Simulation summary

At the r2SCAN level, a ZrAuIn(10-10) slab (space group P-62m) (12.4 Å slab) shows a nearest-neighbor distance averaged over all atoms of 2.782 Å, a film thickness (nucleus to nucleus) of 10.69 Å and a shortest interatomic distance d_min of 2.688 Å. According to r2SCAN, Ag₅Cu₂ (space group R-3m) has a unit cell dimension a of 2.840 Å, a c lattice constant of 47.33 Å, a density of 10.04 g/cm3, a nearest-neighbor distance averaged over all atoms of 2.690 Å and a shortest interatomic distance d_min of 2.462 Å. According to MACE-MPA-0 (machine-learned potential), the S_Se defect in Al₂GeSe (space group I-42d) (1 of 10 replaced) has a substitutional energy of -0.30 eV. According to r2SCAN, Mg₃Y₃RhCuZn (space group P3) has a unit cell dimension a of 7.578 Å and a c lattice constant of 3.906 Å. According to GAM, MnPt₅Ni₆ (space group Cmmm) has a N(E) within ~0.4 eV of EF of 1.233 states/eV per atom, a spin polarisation near the Fermi level of -51.40 % and a largest atomic spin magnetic moment of 3.709 μ_B. At the revTPSS level, SnSiO₄ (space group Pmmm) shows an effective mass of electrons of 0.24 m0. According to r2SCAN, LaYLu₄N₆ (space group C2) has a V/N of 14.4 Å³/atom. According to rev-vdW-DF2, the neutral Sn_Pt defect (next to 3 S and 3 Se) in SnPt₃S₃Se₅ (space group Pm) (24-site supercell, all Δμ = 0 relative to the elemental phases) (remark: doubtful: it includes the strain energy of another functional's geometry) has a ΔEf of 0.42 eV. At the rev-vdW-DF2 level, an ultrathin sheet of Sn₂SSe (space group Pmc2₁) (4 monolayers) (remark: doubtful) shows an electron affinity (EA) of 4.03 eV. According to LDA, the neutral Vac_Si defect in La₂Ag₂SiSn (space group P3m1) (supercell size: 24 atoms) (remark: doubtful: the cells may differ in a second way, such as a distortion that only some of them made, so their differences needn't come from the stated change) has a N(E) within ~0.4 eV of EF of 0.538 states/eV per atom. According to HSE06, the neutral Ga_In defect in In₂GaAl₃Sb₆ (space group Pmm2) (supercell size: 48 atoms) has a mean outward NN displacement Δr around the defect of -0.128 Å and a max. displacement of host atoms of 0.131 Å. At the r2SCAN level, the Sb_Te defect (site 1 of 2) in Cu₂ZnSiSTe₃ (space group Cm) (1 of 12 replaced) shows a calculated width of the largest electronic gap close to EF of 0.508 eV and a calculated energy gap between occupied and unoccupied states of 0.000 eV. Experimentally, bulk FeAsSe (arsenopyrite type, P21/c) has a band gap of 0.6 eV (ceramic, thermal gap, from data at 600-900 K, resistivity versus temperature). According to HSE06, the (010) surface of FeAsSe (space group P21/c) (11.6 Å film) has a calculated E_gap of 0.44 eV. At the PBEsol level, the Zn_Cu defect (site 1 of 2) in Sc₄CoCu₃ (space group P4/mmm) (1 of 12 replaced) (remark: doubtful) shows a total spin moment ms of the cell of 1.372 μ_B. At the HSE06 level, an Ag₄Al₃(010) slab (space group Cm) (7.4 Å slab) (remark: doubtful: it includes the strain energy of another functional's geometry) shows a surface energy of 0.92 J/m2. At the PBEsol level, a ScRu₂CoGa₄(11-20) slab (space group R-3m) (8.5 Å slab) shows a N(E) within ~0.2 eV of EF of 0.710 states/eV per atom.